DFT results

| Compound | Space group | Method | Result |
|---|---|---|---|
| KNaO | P4/nmm | HSE06 | computed least direct gap 3.94 eV; computed band gap with spin-orbit coupling 3.83 eV |
| tetragonal BaPa₂Se₅ | I4/mcm | HSE06 | computed least direct gap 0.58 eV |
| AlMoSbO6 | P-31c | HSE06 | computed least direct gap 1.95 eV |
| Tl3YCl6 | C2 | HSE06 | computed least direct gap 4.63 eV; computed band gap with spin-orbit coupling 4.35 eV; computed least direct gap with spin-orbit coupling 4.35 eV |
| triclinic C₂₂H₁₈Cl₂N₂Pd | P-1 | HSE06 | computed least direct gap 3.85 eV; computed band gap with spin-orbit coupling 3.79 eV |
| orthorhombic NaLaP₂O₇ | Pnma | HSE06 | computed least direct gap 7.14 eV; computed band gap with spin-orbit coupling 7.11 eV |
| BaAg2Pa2S7 | I4/mmm | r2SCAN+rVV10 | computed least direct gap 0.51 eV; computed band gap with spin-orbit coupling 0.25 eV |
| triclinic Sr₂UVS₆ | P-1 | HSE06 | computed least direct gap 1.85 eV |
| orthorhombic HfWO₄ | Cmmm | HSE06 | computed least direct gap 1.09 eV |
| orthorhombic KCoZrS₃ | Cmcm | r²SCAN | computed least direct gap 0.50 eV |
| trigonal Sr₂ClF₃ | P-3m1 | HSE06 | computed least direct gap 7.57 eV; computed band gap with spin-orbit coupling 7.55 eV |
| tetragonal C₄H₁₂AuN | P4/nmm | HSE06 | computed least direct gap 3.88 eV; computed band gap with spin-orbit coupling 3.76 eV; computed least direct gap with spin-orbit coupling 3.76 eV |
| monoclinic C₆H₉N₃OS | P2₁/c | HSE06 | computed least direct gap 4.24 eV; computed band gap with spin-orbit coupling 4.24 eV |
| triclinic C₁₃H₉NO₅ | P-1 | HSE06 | computed least direct gap 3.74 eV; computed band gap with spin-orbit coupling 3.60 eV |
| triclinic HgWCl₄ | P-1 | HSE06 | computed least direct gap 2.30 eV |
| triclinic C₁₂H₁₆CdN₂O₁₀ | P-1 | HSE06 | computed least direct gap 4.13 eV; computed band gap with spin-orbit coupling 4.00 eV |
| trigonal TlPuVCl₆ | P-31c | r2SCAN+U | computed least direct gap 1.51 eV; computed band gap with spin-orbit coupling 1.69 eV |
| monoclinic C₄H₃N₅ | P2₁/c | HSE06 | computed least direct gap 4.47 eV; computed band gap with spin-orbit coupling 4.46 eV |
| monoclinic NaLi₂CrCl₆ | C2/c | r2SCAN+U | computed least direct gap 2.65 eV |
| cubic K₂NaInH₆ | Fm-3m | r²SCAN | computed least direct gap 2.13 eV |
| tetragonal Li₂CeNpF₈ | I-4 | HSE06 | computed least direct gap 3.81 eV |
| Cr2NbV3(PO4)6 | P1 | HSE06 | computed least direct gap 2.21 eV |
| orthorhombic CsCdPuS₃ | Cmcm | HSE06 | computed least direct gap 2.68 eV |
| Na2BeSnCl6 | R3 | r2SCAN+rVV10 | computed least direct gap 4.41 eV; computed band gap with spin-orbit coupling 4.27 eV |